{"compound": "GaLaN2", "space_group": "I-42d, No. 122", "method": "HSE06 hybrid DFT", "calculated least direct gap [eV]": 3.19}
{"compound": "BaSiH3", "space_group": "C2/m, No. 12", "method": "HSE06 hybrid DFT", "calculated least direct gap [eV]": 1.71, "density [g/cm³]": 3.28}
{"compound": "Bi3Mg2BaCs3", "space_group": "Pmmn, No. 59", "method": "HSE06 hybrid DFT", "calculated least direct gap [eV]": 1.06}
{"compound": "AuF2", "space_group": "C2/m", "method": "HSE06 hybrid DFT", "calculated least direct gap [eV]": 2.35, "density [g/cm³]": 6.82}